Cs₂RuTe₃O₁₂ (#166) was studied in r²SCAN shifted to the HSE06 gap, where its calculated absorption edge offset above Eg equals 0.04 eV, its direct absorption edge (α = 10 μm⁻¹) equals 2.90 eV, its absorption coefficient at 589 nm from direct transitions equals 0.00 per μm and its η_max of an ideal 0.5 μm thick solar cell (direct transitions only) equals 12.7 %. Within r²SCAN+U shifted to the HSE06 gap, Ba2ZrMoO6 (I4/mmm) is found to have a calculated absorption edge offset above Eg of 2.14 eV, a direct absorption edge (α = 10 μm⁻¹) of 3.27 eV, an absorption coefficient at 589 nm from direct transitions of 0.10 per μm and a η_max of an ideal 0.5 μm thick solar cell (direct transitions only) of 1.9 %. Na₂CeCdSe₄ (#10) was studied in r²SCAN+rVV10 shifted to the HSE06 gap, where its calculated absorption edge offset above Eg equals 0.10 eV, its direct absorption edge (α = 10 μm⁻¹) equals 1.93 eV, its absorption coefficient at 589 nm from direct transitions equals 15 per μm and its η_max of an ideal 0.5 μm thick solar cell (direct transitions only) equals 28.6 %. Within r²SCAN shifted to the HSE06 gap+SOC, ordered Cs₀.₅Rb₀.₅PbAs (#156) is found to have a calculated absorption edge offset above Eg of 0.07 eV, a direct absorption edge (α = 10 μm⁻¹) of 1.51 eV, an absorption coefficient at 589 nm from direct transitions of 22 per μm and a η_max of an ideal 0.5 μm thick solar cell (direct transitions only) of 12.1 %. Within r²SCAN+rVV10 shifted to the HSE06 gap, CsPuH₂Br₈ (#2) is found to have a calculated absorption edge offset above Eg of 0.16 eV, a direct absorption edge (α = 10 μm⁻¹) of 1.88 eV, an absorption coefficient at 589 nm from direct transitions of 12 per μm and a η_max of an ideal 0.5 μm thick solar cell (direct transitions only) of 26.4 %. Within r²SCAN shifted to the HSE06 gap, CaNd2S2F4 (I4/mmm) (remark: 4f levels left out) is found to have a calculated absorption edge offset above Eg of 0.59 eV, a direct absorption edge (α = 10 μm⁻¹) of 4.74 eV, an absorption coefficient at 589 nm from direct transitions of 0.00 per μm and a η_max of an ideal 0.5 μm thick solar cell (direct transitions only) of 3.1 %. PoBr (C2/m) was studied in r²SCAN+rVV10 shifted to the HSE06 gap, where its calculated absorption edge offset above Eg equals 0.68 eV, its direct absorption edge (α = 10 μm⁻¹) equals 2.12 eV, its absorption coefficient at 589 nm from direct transitions equals 9.7 per μm and its η_max of an ideal 0.5 μm thick solar cell (direct transitions only) equals 17.6 %. La₄MgMo₂O₁₂ (#2) was studied in r²SCAN+U shifted to the HSE06 gap, where its calculated absorption edge offset above Eg equals 0.27 eV, its direct absorption edge (α = 10 μm⁻¹) equals 3.93 eV, its absorption coefficient at 589 nm from direct transitions equals 0.22 per μm and its η_max of an ideal 0.5 μm thick solar cell (direct transitions only) equals 9.7 %.